DFT results

r²SCAN predicts that Ca6AgAu in I4/mmm has a mean Bader basin volume (Ca) of 29.1 Å³, a mean Bader basin volume (Ag) of 44.2 Å³ and a mean Bader basin volume (Au) of 45.8 Å³.
r2SCAN+rVV10 predicts that beta-K2Te2 in P63/mmc has a mean Bader basin volume (K) of 23.7 Å³ and a mean Bader basin volume (Te) of 56.1 Å³.
r²SCAN gives Na₂ZnPt₂O₆ in C2/m a mean Bader basin volume (Na) of 8.1 Å³, a mean Bader basin volume (Zn) of 9.1 Å³, a mean Bader basin volume (Pt) of 13.1 Å³ and a mean Bader basin volume (O) of 13.3 Å³.
r²SCAN gives Zr3Rh2Ga4 in P-6 a mean Bader basin volume (Zr) of 14.5 Å³, a mean Bader basin volume (Rh) of 21.2 Å³ and a mean Bader basin volume (Ga) of 17.2 Å³.
r²SCAN gives LaBeThN₃ in P2₁/m a mean Bader basin volume (La) of 19.5 Å³, a mean Bader basin volume (Be) of 1.7 Å³, a mean Bader basin volume (Th) of 20.0 Å³ and a mean Bader basin volume (N) of 16.7 Å³.
r²SCAN predicts that La₃Cu₄P₄O₂ in I4/mmm has a mean Bader basin volume (La) of 19.5 Å³, a mean Bader basin volume (Cu) of 12.9 Å³, a mean Bader basin volume (P) of 20.8 Å³ and a mean Bader basin volume (O) of 13.2 Å³.
r²SCAN predicts that Ca₆Tc₂N₆H in R3̄ has a mean Bader basin volume (Ca) of 12.7 Å³, a mean Bader basin volume (Tc) of 14.9 Å³, a mean Bader basin volume (N) of 16.8 Å³ and a mean Bader basin volume (H) of 14.6 Å³.
r²SCAN gives SrScNi10 in Pmmm a mean Bader basin volume (Sr) of 15.9 Å³, a mean Bader basin volume (Sc) of 10.8 Å³ and a mean Bader basin volume (Ni) of 13.3 Å³.
r²SCAN gives HoAl3 in R-3m a mean Bader basin volume (Ho) of 16.8 Å³ and a mean Bader basin volume (Al) of 19.6 Å³.
r2SCAN+rVV10 gives S in P3121 a mean Bader basin volume (S) of 24.8 Å³.
r²SCAN gives Zr₂Sb in C2/m a mean Bader basin volume (Zr) of 18.2 Å³ and a mean Bader basin volume (Sb) of 31.6 Å³.
r²SCAN gives BaSm₂PtO₅ in P4/mbm a mean Bader basin volume (Ba) of 22.7 Å³, a mean Bader basin volume (Sm) of 14.5 Å³, a mean Bader basin volume (Pt) of 18.4 Å³ and a mean Bader basin volume (O) of 12.4 Å³.
r²SCAN gives Sc₃Al₅ in Cmcm a mean Bader basin volume (Sc) of 12.4 Å³ and a mean Bader basin volume (Al) of 22.5 Å³.
r²SCAN predicts that MgCr₂Pt₉ in P4/mmm has a mean Bader basin volume (Mg) of 4.9 Å³, a mean Bader basin volume (Cr) of 9.4 Å³ and a mean Bader basin volume (Pt) of 17.3 Å³.
r²SCAN gives MgPt₂Zn₂ in P4/mbm a mean Bader basin volume (Mg) of 6.2 Å³, a mean Bader basin volume (Pt) of 23.7 Å³ and a mean Bader basin volume (Zn) of 11.4 Å³.
r2SCAN+rVV10 predicts that Sr₂MgBiSb in Cmc2₁ has a mean Bader basin volume (Sr) of 22.0 Å³, a mean Bader basin volume (Mg) of 8.5 Å³, a mean Bader basin volume (Bi) of 64.1 Å³ and a mean Bader basin volume (Sb) of 54.9 Å³.